Simulation summary

formula & case & method & d_min(N-Ru) [angstrom] & net Bader charge of the N solute atom [e] & segregation-induced normal expansion of the grain boundary, relative to the undecorated boundary [angstrom] \\
\hline
hcp Ru (11-21)[1-100] symmetrical tilt grain boundary containing N & interstitial, 1.19 solute atoms/nm² & r²SCAN & 1.91 & -1.06 & 0.06 \\